* Cr<sub>2</sub>C(11-20) slab (R-3m, no. 166), 5.5 Å film: GGA-PBEsol work function 4.15 eV